Simulation summary

- Bi4FeAl7O18 in P2: r2SCAN+U elastic tensor component C44 83.1 GPa, elastic tensor component C55 99.2 GPa, elastic tensor component C66 61.0 GPa, elastic tensor component C15 0.2 GPa, elastic tensor component C25 4.3 GPa, elastic tensor component C35 -0.7 GPa
- CsCd3Br7 in C2/m: r2SCAN+rVV10 ΔE_hull 72 meV per atom, cohesive energy 2.56 eV/atom, density ρ 5.10 g/cc